According to harmonic transition-state theory on optB88-vdW//rev-vdW-DF2, Al(C2H5)2Cl(ads) → Al(C2H5)2(ads) + Cl(ads) on CoAl(110) with mixed Al/Co termination (remark: the same calculation in rev-vdW-DF2 missed its lab check on barriers) has a log10(kf/s⁻¹) at 200 °C of 12.3, a log10(kf/s⁻¹) at 300 °C of 12.4, a log10(kf/s⁻¹) at 400 °C of 12.5, a log10 of the reverse rate constant in s⁻¹ at 300 °C, per site at unit coverages of 11.4 and a log10 of the reaction probability per gas-surface collision at 300 °C of 0.0.
At the RPBE ΔSCF on r²SCAN+rVV10 geometries level, a C atom (bonded to H and 2 C) of intact adsorbed pyrrole on bare, unpassivated (001) surface of the C54 polymorph of TiSi2 (at a coverage of 0.64/nm²) (remark: not checked against measurements; the thin slab distorts; the surface is metastable, as it has a lower form) shows a core-level C 1s binding-energy shift (relative to C bonded to H and 2 C in gaseous pyrrole, after adding the adsorbate-free surface's work function) of -1.64 eV.
At the rev-vdW-DF2 level, the reaction CH3N(C)CH2* → CH3NC* + CH2* on Cu(111) (remark: not checked against measurements) shows a reaction energy relative to isolated adsorbed species, without coadsorbate interactions of 0.03 eV.
At the PBE0-D3(BJ)/SMD//B3LYP-D4 level, the aqueous cleavage of the Si-Ge bond of Si(OSiH3)2(GeH3)-GeH3 (a cluster model of SiGe under its native oxide) by F⁻ (plus 3 explicit H2O, etchant conc. 1 M, proceeding associatively) (remark: this method missed its lab check; in ωB97M-V/SMD it lies below a neighboring minimum, so is no barrier from that side) shows a Gibbs free energy of the first transition state (Si-F bond formation) relative to the separated reactants at 25 °C of 42.8 kJ mol⁻¹, a ΔG(TS3, Si–O formation) vs. separated reactants at 25 °C of 51.7 kJ mol⁻¹ and a free energy of the H-transfer transition state TS4 relative to the isolated reactants at 25 °C of 44.5 kJ mol⁻¹.
According to PBEsol + SOC + Landauer transport, the Σ9 (221)[1-10] symmetric tilt grain boundary in bcc Ta (remark: the same calculation in r2SCAN missed its lab check) has a resistance-area product of 0.987 fΩ m², a 1 − T̄ (T̄ = mean electron transmission probability) of 63.4 % and an area-normalized Landauer conductance of 0.6424 ×10¹⁵ S/m².
According to rev-vdW-DF2, the reaction SiHCl2* → SiCl2* + H* on Mo(110) (remark: not checked against measurements) has a reaction energy relative to isolated adsorbed species, without coadsorbate interactions of -0.23 eV.
According to ωB97M-V/SMD//B3LYP-D4 with 12 explicit outer waters, the aqueous conversion of [Sn(OH)4(H2O)2] and C6H8O7 into [Sn(C6H6O7)(OH)2(H2O)2] with elimination of 2 H2O (ligand, in any protonation state: citrate) (remark: not checked against measurements, and ωB97M-V/SMD's mean absolute error on binding constants is 1.8 log units) has a log K value for the reaction at 25 °C of 5.6 and a standard-state reaction Gibbs free energy (25 °C) of -32.2 kJ mol⁻¹.
At the r2SCAN meta-GGA level, O-deficient site (V_O) with added H close to the a-Al2O3/a-InGaZnO4 interface (d_int = 2.4 Å (in a-InGaZnO4, from interface #1)) (remark: one site in one model; one charge is only metastable; the passivant doesn't stay bonded at the defect; a nearby site is lower; a lower state of another sort isn't counted; includes a wider rearrangement of the stack; its depth differs with its charge; the same calculation in HSE06 missed its lab check) shows an Et − Ev (+3/+2), a-InGaZnO4 of 3.65 eV.
According to transition-state theory on r²SCAN+rVV10, the reaction N-H* + HfCp(NMe2)3 → N-Hf(C5H5)(NMe2)2* + HNMe2 (HfCp(NMe2)3 = (cyclopentadienyl)tris(dimethylamido)hafnium) at a full inhibitor layer of methanesulfonic acid (bound by MeSO3H + NH2* → CH3SO3* + NH3; 3.4 per nm²), less one molecule per cell, on a-Si3N4 with 4.3 NH2/nm² and 4.3 NH/nm² (in-plane cell area 1.16 nm², pressure of the gas 10 Pa) (remark: not checked against measurements; a spectator ligand has slipped on or left its metal; its edge-sharing tetrahedra may be unusually reactive; no saddle was found; one patch of a glass that a learned potential made; the products lie above the transition state; the slab has a lower form; with estimated vibrations) has a log10(net TOF / s⁻¹) at 150 °C, without competing reactions of -17.3, a log10(net TOF / s⁻¹) at 250 °C, without competing reactions of -14.8 and a log10(net TOF / s⁻¹) at 350 °C, without competing reactions of -13.1.
According to transition-state theory on ωB97M-V//PBE0-D3(BJ), the gas-phase reaction SiMe3(NEt2) + HF → SiMe3F + HNEt2 (remark: not checked against measurements; the barrier from the reactants' complex may be much higher) has a log10 of the pseudo-first-order rate constant in s⁻¹ at 100 Pa of co-reactant and 200 °C of 0.5, a log10 of the pseudo-first-order rate constant in s⁻¹ at 100 Pa of co-reactant and 300 °C of 0.8 and a log10 of the pseudo-first-order rate constant in s⁻¹ at 100 Pa of co-reactant and 400 °C of 0.9.
According to r²SCAN+rVV10, Ca in place of Ga at the 180° domain wall on (21-30) in wurtzite GaN (an IDB* with a kink every 2½ cells, whose step moves those kinks, charge -1, one defect per 87 Å² of wall) has a min. Ca bond length (most stable DW site) of 2.20 angstrom, a Bader charge of Ca at its most stable site at the domain wall of 1.44 e, a shortest Ca bond length in the preferred domain of 2.22 angstrom and a Bader partial charge of the calcium atom in its preferred domain of 1.44 e.
According to detailed balance with unit sticking on rev-vdW-DF2, SiH3F adsorbed on Si-terminated NiSi2(111) (remark: this method missed its lab check on binding energies) has a log10(kd/s⁻¹) for desorption at 200 °C of 12.7, a log10(kd/s⁻¹) for desorption at 300 °C of 12.9 and a log10(kd/s⁻¹) for desorption at 400 °C of 13.1.
According to LAK on r²SCAN geometries, a Ga atom (bonded to 4 O at 1.77 to 1.88 Å) in low-density amorphous InGaZnO4 (4.75 g/cm³) (no defects, quench #7) (remark: such values missed their lab check; a learned potential made the glass) has a ⁷¹Ga QCC (C_Q) of -22.5 MHz.
At the ωB97M-V/SMD//B3LYP-D4 level, the aqueous cleavage of the Ge-O bond of Ge(OGeH3)(OH)2-OGeH3 (a cluster model of GeO2) by H2O2 (keeping its O-O bond) (3 further explicit waters, etchant at 1 mol/L, associative path) (remark: this method missed its lab check) shows an electronic energy change on forming the reactant complex from the isolated reactants of -50.0 kJ mol⁻¹, a ΔEel(separated reactants → TS1, Ge–O formation + 3 H transfers) of 11.5 kJ mol⁻¹, an electronic energy of intermediate 1 (adduct) referenced to the infinitely separated reactants of -27.0 kJ mol⁻¹, an Eel(INT2, adduct) − Eel(separated reactants) of -30.9 kJ mol⁻¹, an Eel(TS2, Ge–O cleavage) − Eel(separated reactants) of -20.6 kJ mol⁻¹ and an electronic energy of the post-reaction complex with respect to the separated reactants of -23.0 kJ mol⁻¹.
At the HSE06 on r²SCAN geometries level, a Ga atom (with a share of the trapped electrons; neighbours O at 1.88, 1.90 and 1.94 Å; nearest metal Ga at 2.41 Å; 4.46 Å from the defect) at interstitial H (charge -1; as a hydroxyl; nearest metals Ga at 2.4 Å, Ga at 2.5 Å, Zn at 2.5 Å, Ga at 2.7 Å and Ga at 2.9 Å) in amorphous Ga-Zn-O with Ga:Zn = 1:1 (remark: such values missed their lab check; a learned potential made the glass; metals trap two of the electrons, and in HSE06 such forms are almost never as stable as charge +1; includes a lasting rearrangement of the glass) shows a ⁷¹Ga QCC (C_Q) of -21.4 MHz and a η (EFG) of 0.45.
According to r2SCAN meta-GGA, polar orthorhombic (space group No. 29) HfO2 co-substituted with Al (3.12% of cation sites) and Gd (3.12% of cation sites) plus compensating O-site vacancies (1.56% of O sites) (σ = 0, single SQS configuration, Hf30AlGdO63) (remark: not checked against measurements) has an average high-frequency dielectric constant ε∞ of 4.61.
According to ωB97M-V without VV10//ωB97X-D3(BJ), gaseous BrF2 (name: bromine difluoride) (remark: not checked against measurements) has an isotropic static electronic polarizability of 4.53 Å3.
At the ωB97M-V/SMD//B3LYP-D4 level, the 2nd intermediate of In-P scission in InP wet etching (etchant HCl, water solvent, cluster model In(OH)2(H2O)-PH2) (3 further explicit waters, etchant at 1 mol/L, its parts already together, a path on which the metal first binds the new group; at this point: with the bond whole and a new group other than water on the metal) shows a WBI(In–P_leaving) of 0.42, a charge of the central In in Knizia's intrinsic atomic orbital scheme of 1.34 e, a leaving-phosphorus IAO charge of 0.19 e and a Wiberg bond index (WBI) for the new In-Cl bond of 0.60.
According to scalar-relativistic LDA, an isolated pair of neutral Br and Ba atoms (lowest electronic state found, head-on collision, by centre-of-mass energy) (remark: not checked against measurements) has a r_min at 1 eV of 2.040 angstrom, a r_min at 3 eV of 1.965 angstrom, a r_min at 10 eV of 1.795 angstrom, a r_min at 30 eV of 1.553 angstrom, a r_min at 100 eV of 1.234 angstrom and a r_min at 300 eV of 0.945 angstrom.
At the HSE06 on r²SCAN geometries level, an O atom (bonded to 3 In and 1 Zn; to 4 In without the defect; 1.46 Å from the defect) at an O vacancy holding one H (charge +1; as H on metal; the missing O was bonded to 3 In and 1 Zn; nearest metals Zn at 1.6 Å, In at 2.1 Å, In at 2.6 Å, Zn at 3.0 Å and In at 3.0 Å) in amorphous indium gallium zinc oxide with an atomic ratio of In:Ga:Zn = 5:1:3 (remark: such values missed their lab check; a learned potential made the glass; the sign means little, as η is near 1) shows a ¹⁷O QCC (C_Q) of 3.22 MHz.
At the harmonic transition-state theory on RPBE//rev-vdW-DF2 level, the reaction CH2* + O* → CH* + OH* on Ru(10-11) shows a log10 of the forward rate constant in s⁻¹ at 200 °C, per site at unit coverages of 2.4, a log10 of the forward rate constant in s⁻¹ at 300 °C, per site at unit coverages of 4.3, a log10 of the forward rate constant in s⁻¹ at 400 °C, per site at unit coverages of 5.6 and a log10 of the reverse rate constant in s⁻¹ at 300 °C, per site at unit coverages of 2.3.
At the r2SCAN meta-GGA level, wurtzite GaN doped with 25% Sc on the cation sites ((0001) film, εxx = εyy = -2%, single SQS cell (Ga36Sc12N48), single ferroelectric domain) (remark: not checked against measurements) shows an elastic constant C11 of 321 GPa, an elastic constant C12 of 157 GPa, an elastic constant C13 of 125 GPa, an elastic constant C33 of 315 GPa and an elastic constant C44 of 73 GPa.
According to rev-vdW-DF2, anti-CdI2-type Ti2O (remark: not checked against measurements) has a harmonic-phonon reaction enthalpy for formation from solid Ti and O2 gas (298 K, 1 bar) of -1.933 eV/atom.
At the ωB97M-V//ωB97X-D3(BJ) level, the gas-phase activation of H2O by Rh(acac) to give the oxidative addition product RhH(acac)(OH) (acac: acetylacetonate) (remark: this method missed its lab check on activation energies; a ground state's spin is unsure) shows an enthalpy of activation at 298 K (singlet pathway, from separated reactants) of 7.3 kJ mol⁻¹.